compound  symmetry  case  method  nearest N–Ru separation [Å]
Ru  P6_3/mmc  pair of substitutional tungsten (replacing ruthenium) and interstitial nitrogen atoms, 96-site supercell, pair separation 3.63 Å, 2 common host neighbors, N coordinated by 6 Ru  r2SCAN  1.99